trigonal Sn3Cu5Ni4 (space group P3m1)
functional: vdW-DF2
calculated band gap: 0.0 eV

RbLiTa2O6 (space group R32)
functional: PBEsol
theoretical density: 7.386 g/cm3
average distance from each atom to its closest neighbor: 2.106 Å
cell length a: 5.570 Å
unit-cell parameter c: 13.82 Å
mean distance between the rubidium site and the 12 closest atoms: 2.807 Å